DFT results

At the HSE06 (partly with r2SCAN force constants) + T-matrix level, Fe on B's site in cubic BAs (space group F-43m) (charge +1) (remark: not checked against measurements; from a small supercell, whose images affect the defect strongly) shows a first (lowest) phonon-scattering resonance frequency, from phase shifts, whether sharp or broad of 3.6 THz.

At the r2SCAN + T-matrix level, Ni at an interstitial site (Ni_i) in alpha-gallium sesquioxide (space group R-3c) (charge state +2, 2 unpaired electrons) (remark: not checked against measurements; the defect's scattering is probably a little low; a charged defect's resonance can depend on the cell's size; leaves out scattering by the defect's spin or reorientation) shows a first (lowest) phonon-scattering resonance frequency, from phase shifts, whether sharp or broad of 4.0 THz.

According to r2SCAN + T-matrix, Zn at an interstitial site (Zn_i) in GaN (gallium mononitride) (q = +2) (remark: not checked against measurements; the defect's scattering is probably a little low; a charged defect's resonance can depend on the cell's size) has a first (lowest) phonon-scattering resonance frequency, from phase shifts, whether sharp or broad of 3.1 THz.

At the r2SCAN + T-matrix level, substitutional Te (Te_Ge) in Ge (germanium) (q = +2) (remark: not checked against measurements) shows a first (lowest) phonon-scattering resonance frequency, from phase shifts, whether sharp or broad of 5.0 THz.

At the HSE06 (partly with r2SCAN force constants) + T-matrix level, In-site La (La_In) in InP (indium monophosphide) (charge state q = 0) (remark: not checked against measurements; from a small supercell, whose images affect the defect strongly) shows a first (lowest) phonon-scattering resonance frequency, from phase shifts, whether sharp or broad of 1.3 THz.

According to PBEsol (partly with r2SCAN force constants) + T-matrix, Mg at an interstitial site (Mg_i) in α-aluminum(III) oxide (space group R-3c) (q = +2) (remark: not checked against measurements; the defect's scattering is probably a little low; a charged defect's resonance can depend on the cell's size) has a first (lowest) phonon-scattering resonance frequency, from phase shifts, whether sharp or broad of 7.0 THz.

According to PBEsol (partly with r2SCAN force constants) + T-matrix, In-site Sn (Sn_In) in InAs (indium monoarsenide) (q = +1) (remark: not checked against measurements; the defect's scattering is probably a little low; a charged defect's resonance can depend on the cell's size; the host's gap nearly or wholly closes in this functional) has a first (lowest) phonon-scattering resonance frequency, from phase shifts, whether sharp or broad of 2.2 THz.

According to HSE06 (partly with r2SCAN force constants) + T-matrix, Fe at an interstitial site (Fe_i) in InN (indium mononitride) (charge state +2, 4 unpaired electrons) (remark: not checked against measurements; the defect's scattering is probably a little low; a charged defect's resonance can depend on the cell's size; leaves out scattering by the defect's spin or reorientation) has a first (lowest) phonon-scattering resonance frequency, from phase shifts, whether sharp or broad of 2.5 THz.